Computed values

* monoclinic hafnium(IV) oxide (No. 14), vacancy-W pair (V_O–W_Hf), charge -1, spin 3/2, on the O site with 3 Hf at a mean 2.08 Å, about C1 symmetry, nucleus: O with 1 W at 2.13 Å and 3 Hf at 2.13 to 2.21 Å, 2.13 Å from the atom with the most spin: PBEsol on HSE06 geometries isotropic hyperfine interaction with the oxygen-17 nucleus -1.17 MHz, anisotropic ¹⁷O hyperfine coupling constant b (A∥ = a + 2b) 2.60 MHz, nuclear quadrupole coupling constant of ¹⁷O -1.65 MHz, spin-up minus spin-down electron count in the atom's Voronoi cell 0.146 electrons
* AlN(10-10), with one NH2 on each top Al and one H on each top N, band of the less bonded N-H stretch of hydrogen-bonded NH2 bonded to Al (one mode per cell) at the reacting site after the step N-H* + HfCl4 → N-HfCl3* + HCl, 0.9 nm² cell: r2SCAN+rVV10 (remark: noisy force constants; the product may have lower forms) harmonic frequency 3571 cm⁻¹, harmonic band position after H → D exchange 2616 cm⁻¹
* reaction PtCl2(CO)2* → PtCl2(CO)* + CO* on Si-terminated PtSi(011) (axes b < a < c) precovered with 2.5 H per nm², in-plane cell area 1.58 nm²: r2SCAN+rVV10//rev-vdW-DF2 (remark: the same calculation in rev-vdW-DF2 missed its lab check on clean surfaces' barriers; a lower path, on which other bonds change too, may exist; any barrier to entering the layer is left out) apparent activation barrier, referenced to the gas-phase reactant -1.89 eV
* Ru (P63/mmc), ordered alloy with Si on 1 of 16 Ru sites, neutral Ru15Si cell of symmetry P-6m2, in tension along [0001], other stresses relaxed: r2SCAN meta-GGA (remark: run without spin, though a magnetic state lies lower at the highest stress) lateral strain in the [21̄1̄0] direction at 11.2% elongation -2.2 %, lateral strain in the [21̄1̄0] direction at 12.5% elongation -2.4 %, lateral strain in the [21̄1̄0] direction at 15% elongation -2.9 %
* F at an interstitial site in a-InGaZnO₄, site where it relaxes to a fluoride ion in the -1 charge state, F coordinated to Ga (1.94 Å) and Zn (2.00 Å), Fermi level at the CBM, relative to ½F₂: HSE06 hybrid DFT (remark: a learned potential made the glass; not checked against measurements; one site in one model; includes a lasting rearrangement of the glass) E_f (q = -1) -3.18 eV
* amorphous indium gallium zinc oxide with an atomic ratio of In:Ga:Zn = 3:2:1, 102 O atoms, defect-free, melt-quenched sample 5: r2SCAN meta-GGA (remark: not checked against measurements; a learned potential made the glass) initial-state contribution to the oxygen 1s binding-energy shift, averaged over the 13 sites bonded to 3 indium and 1 gallium atoms and referenced to the average of all oxygen sites -0.01 eV, initial-state contribution to the oxygen 1s binding-energy shift, averaged over the 8 sites bonded to 3 indium and 1 zinc atoms and referenced to the average of all oxygen sites -0.10 eV, initial-state contribution to the oxygen 1s binding-energy shift, averaged over the 8 sites bonded to 1 indium and 2 gallium atoms and referenced to the average of all oxygen sites 0.13 eV, mean initial-state O 1s BE shift from the all-site mean for the 4 sites with 1 In, 2 Ga and 1 Zn nearest neighbours 0.37 eV, mean initial-state O 1s BE shift from the all-site mean for the 8 sites with 1 In, 1 Ga and 1 Zn nearest neighbours -0.17 eV
* zinc blende boron nitride, Fe substituting for B, charge 0, spin 5/2, about Td symmetry, nucleus: B with 4 N at 1.53 to 1.58 Å, 2.61 Å from the atom with the most spin, mean of 12 alike: HSE06 hybrid DFT (remark: in a test radical the isotropic part was over 25% off the all-electron value) a_iso(¹¹B) 1.64 MHz, ¹¹B anisotropic hyperfine constant b (A∥ = a + 2b) 1.28 MHz
* H-passivated Si(100)-2×1 surface made up of H–Si–Si–H dimers, band of the C-H stretch of CH2 bonded to C and N (the 3rd highest in wavenumber of 4 such; one mode per cell) at the reacting site after the step Si-H* + Hf(NEt2)4 → Si-Hf(NEt2)3* + HNEt2, in-plane cell area of 1.2 nm²: rev-vdW-DF2 (remark: the product may have lower forms) mean internuclear distance r of the bonds taking part in the stretch 1.119 Å
* half-cell reaction [Sn(C₆H₄O₂)(OH)₃(H₂O)]⁻ + 2 H⁺ + 2 e⁻ ⇌ [Sn(C₆H₄O₂)(OH)]⁻ + 3 H₂O (aqueous), ligand, in any protonation state: catecholate: ωB97M-V/SMD//B3LYP-D4 with no outer waters (remark: this method missed its lab check; the method's mean absolute error on like measurements is 0.49 V) standard electrode potential vs SHE 0.22 V
* 4H-SiC (P63mc), S on C's site next to vanadium (V, which isn't a vacancy) on Si's site, 4H polytype, charge +3, on the C site with 4 Si at 1.89 Å and the Si site with 4 C at 1.88 to 1.89 Å, atom: C with 3 Si at 1.89 to 1.92 Å and 1 V at 1.90 Å, 1.9 Å from the defect: r2SCAN ΔSCF (remark: such values missed their lab check) C 1s XPS chemical shift vs. the equivalent site in the defect-free crystal 1.19 eV, C 1s binding energy minus its site-averaged value in the defect-free lattice 1.16 eV, initial-state contribution to the C 1s core-level shift relative to the same site in the perfect crystal 1.60 eV, ΔEB(C 1s) due to final-state effects (vs. the same site in the pristine host) -0.41 eV
* titanium-doped α-Ga₂O₃ (R-3c), 3.12% Ga-site substitution, 1.3×10²¹ cm⁻³, neutral dopants repeated periodically, r2SCAN lattice constants of the undoped host, site symmetry 1, SOC neglected: r2SCAN meta-GGA (remark: not checked against measurements; another form is close in energy, and other methods may prefer it; dopant states pin the Fermi level, so the carrier count is an estimate) centroid of the third-lowest spin-majority Ti d resonance in the CB relative to E_VBM 6.71 eV, bottom of the third-lowest majority-spin Ti d level in the conduction band (above the valence band edge) 6.38 eV, top of the third-lowest majority-spin Ti d level in the conduction band (above the valence band edge) 7.13 eV, occupancy of the third-lowest spin-majority Ti-derived d level within the CB 0.0 %, share on Ti of the third-lowest majority-spin Ti d level in the conduction band 42 %
* gas-phase dissociation ScCl3(NCMe) → ScCl3 + MeCN, NCMe: acetonitrile: CCSD(T)//ωB97X-D3(BJ) (remark: not checked against measurements) energy required to break the bond at T = 0 K 1.49 eV
* clean rutile SnO₂(110) slab, ordered monolayer of the phosphonic acid C11H25O4P (R-PO(OH)2 → RPO3H* + H*, R = 11-hydroxyundecyl, H* on a surface anion), 2-molecule cell, 3.11 molecules/nm²: r2SCAN+rVV10 on rev-vdW-DF2 geometries (remark: not checked against measurements; sensitive to the slab's thickness; a proton has passed between the heads, so the equation gives their average form) reaction energy per molecule relative to the uncoated surface and gas-phase molecules (negative = favorable) -4.65 eV
* a-GaZnO (Ga:Zn = 1:1), Zn atom (bonded to 4 O at 1.85 to 2.03 Å), defect-free, melt-quenched sample 7: LAK on r2SCAN geometries (remark: such values missed their lab check; a learned potential made the glass) zinc-67 quadrupolar coupling C_Q -23.6 MHz
* O vacancy with added 2 F near the interface of SiO2 on relaxed Si0.25Ge0.75(001), d_int = 0.0 Å (in a-SiO₂, from interface #1): HSE06 hybrid DFT (remark: one site in one model) net spin moment, q = 0 0.00 μ_B
* amorphous In-Ga-Zn oxide (In:Ga:Zn = 1:4:1), Ga atom (neighbours O at 1.80, 1.83 and 1.93 Å; H at 1.62 Å; nearest metal Ga at 3.08 Å; 1.62 Å from the defect) at an O vacancy holding one H (charge +1; as H on metal; the missing O was bonded to 1 In, 2 Ga and 1 Zn; nearest metals Ga at 1.8 Å, Zn at 2.1 Å, Ga at 2.3 Å, In at 2.4 Å and Ga at 3.5 Å): HSE06 on r2SCAN geometries (remark: such values missed their lab check; a learned potential made the glass) gallium-71 quadrupolar coupling C_Q 18.9 MHz, η (EFG) 0.71
* F-doped In₂O₃ (Ia-3, 4.8×10²⁰ cm⁻³, 1.04% of O sites substituted), periodically repeated neutral dopants, lattice constants fixed at the undoped r2SCAN values: r2SCAN meta-GGA (remark: the same calculation in HSE06 missed its lab check) change in optical m* on switching on spin-orbit coupling for the pristine host in the rigid-band approximation (RBA) at the same n-type carrier density 0.0 %
* elementary step CH₃OH* → CH₃O* + H* on F-covered Mo(321) with 10.8 preadsorbed F atoms per nm², in-plane cell area 1.11 nm²: RPBE//rev-vdW-DF2 (remark: any barrier to entering the layer is left out) apparent activation barrier, referenced to the gas-phase reactant 0.92 eV
* cubic diamond (carbon), nitrogen–vacancy centre (V_C–N_C), net spin moment: 0 μB for charge +1, 1 μB for charge 0: HSE06 hybrid DFT (remark: may be a broken-symmetry spin state; such barriers missed their lab check, and real ones can be far lower) height of the crossing point above the initial-state minimum in the configuration coordinate diagram, hole capture at q = 0 1.44 eV, Marcus hole-capture barrier, q = 0 1.14 eV
* product complex of the gas-phase ligand exchange Pt(MeCp)(CH3)3 + SiH(CH3)3 → PtH(MeCp)(CH3)2 + Si(CH3)4, 2S+1 = 1: ωB97X-D3(BJ) Si–C distance (bond formed in the reaction) 1.88 Å, MBO(Si–C) for the bond formed during the reaction 1.11
* the reaction Ni(CH2CHCH2)2* → Ni(CH2CHCH2)(CH2CCH2)* + H* on Si-terminated NiSi2(111) precovered with 7.8 Cl per nm², 1.15 nm² cell: optB88-vdW//rev-vdW-DF2 (remark: the same calculation in rev-vdW-DF2 missed its lab check on clean surfaces' barriers; it may split as it lands; the surface itself rearranges; the layer rearranges into a higher form than its reference, and a lower one may exist) intrinsic activation energy of the surface step, from the adsorbed reactant 2.58 eV
* alpha-cristobalite SiO₂ (101) surface carrying 4.9 × 10¹⁴ single silanols/cm², band of the bend of OH bonded to Si (the lower in wavenumber of 2 such; one mode per cell) at the reacting site after the step O-HfCl3* + iPrOH → O-HfCl2(OiPr)* + HCl (earlier: HfCl4 binds at O-H and loses Cl as HCl), in-plane cell area of 1.6 nm²: DFT (PBEsol) (remark: not checked against measurements; another conformer than in r2SCAN+rVV10; the product may have lower forms) IR band intensity per simulation cell (electric field along the surface normal) 82 km/mol
* aqueous cleavage of the Zn-O bond of Zn(OH)(H2O)2-OIn(OH)2(H2O) (a cluster model of an oxide of In, Ga, Zn or Sn, such as IGZO or ITO) by acid hydrolysis with H3O⁺, 3 extra explicit H2O, [etchant] = 1 M, hydrolysis pathway: ωB97M-V/C-PCM//B3LYP-D4 (remark: this method missed its lab check; the change with temperature is unreliable; the metal has fewer neighbors than in many solids, so may react far more easily than its film; the metal may hold too few waters; ωB97M-V's barriers on metals are below measured ones; forms with a further bridge, which can be much lower, were left out) log₁₀(k_TST/s⁻¹) per bond (80 °C, [etchant] = 1 M) 9.2, log₁₀(k_TST/s⁻¹) per bond (160 °C, [etchant] = 1 M) 9.8
* an O vacancy near the interface of amorphous La2O3 on amorphous SiO2, 4.4 Å into the amorphous SiO2 from interface 1, at a site bonded to 2 Si, Fermi level at the VBM of amorphous La2O3, against O2 molecules: HSE06 hybrid DFT (remark: one site in one model; includes a wider rearrangement of the stack; not converged with the cell's size; an unsure charge correction; not checked against measurements) E_f (q = +2) 0.91 eV, E_f (q = +1) 3.01 eV
* *Si₃H₈ + *Br → *SiH₃SiH₂SiH₂ + *HBr on tetragonal WSi₂(112), Si-terminated, with 6.4 Br/nm² preadsorbed, in-plane cell area 1.24 nm²: optB88-vdW//rev-vdW-DF2 (remark: not checked against measurements; the surface itself rearranges; the layer rearranges into a higher form than its reference, and a lower one may exist; the layer rearranges into a lower form than its reference; the layer has a lower arrangement that the search missed) energy change of the surface reaction, each species adsorbed on its own 1.55 eV
* gallium mononitride (GaN), Li-Ge pair (Li_Ga–Ge_Ga), charge +1, spin 1, about C1 symmetry, nucleus: N with 3 Ga at 1.94 to 1.95 Å and 1 Li at 2.33 Å, with the most spin: HSE06 hybrid DFT a_iso(¹⁴N) 13.5 MHz, ¹⁴N dipolar HFCC A_dip (A∥ = A_iso + 2A_dip) 17.7 MHz, ¹⁴N nuclear quadrupole coupling constant 4.34 MHz, quadrupole asymmetry parameter 0.03, spin-up minus spin-down electron count in the atom's Voronoi cell 0.769 electrons, s contribution to the site's PAW-sphere spin magnetisation 0.020 electrons
* protolytic elimination of C₂H₆ from Al(C₂H₅)₂(OH) + H₂O to form Al(C₂H₅)(OH)₂ in the gas phase: ωB97X-D3(BJ) entropy change of the reaction at 298 K and 1 bar -6.0 J/(mol K), ΔZPVE from reactants to products 7.0 kJ/mol
* SiO2 on Si(001) (model 3), added O atom (bonded to 2 Si at 1.64 to 1.65 Å with an angle of 135°; 1.7 Å into the Si from the interface) at a regular Si-Si bond with added O (charge 0; 1.5 Å into the Si from the interface) in a stack: r2SCAN ΔSCF on HSE06 geometries (remark: atoms' shifts narrowly missed their lab check; one small model of the interface; includes this model's interface dipole) O 1s binding energy shift relative to the average inside the defect-free amorphous SiO₂ -1.19 eV
* protolytic elimination of HCl from W(NH₂)₃Cl₃ + NH₃ to form W(NH₂)₄Cl₂ in the gas phase: r2SCAN-D4//ωB97X-D3(BJ) (ωB97X-V for some structures) (remark: the same calculation in ωB97M-V missed its lab check on activation energies) 298 K enthalpy of the transition structure for elementary step 1 of 2 on the singlet PES relative to infinitely separated reactants 16.1 kJ/mol
* titanium(IV) carbide (TiC) (No. 225), interstitial F, F kicks out one C and occupies its site, F₂ partial pressure of 1 bar, neglecting compound formation: RPBE on rescaled r2SCAN geometries (remark: not checked against measurements; beyond the dilute limit, so only a formal value) base-10 logarithm of the solid solubility of fluorine at 100 °C in atoms per matrix atom 3.7, base-10 logarithm of the solid solubility of fluorine at 400 °C in atoms per matrix atom 0.5, base-10 logarithm of the solid solubility of fluorine at 800 °C in atoms per matrix atom -1.0
* interfacial Pt at coincident Ru(0001)/low-quartz SiO₂(0001) (O-terminated), 0.82 nm² of interface per solute atom, surface cell ratio 13:4, relative rotation 13.9°, residual SiO₂ strain -0.9% / -0.9%: DFT (PBEsol) (remark: not checked against measurements; an idealized interface, with no sites tried inside the SiO2) E_seg at the most favorable segregation site, relative to a substitutional site in bulk Ru (negative if bound) -0.24 eV
* hafnium metal (Hf) (No. 194), Sb substitutional: r2SCAN meta-GGA (remark: not checked against measurements) heat of solution of Sb from bulk antimony -0.96 eV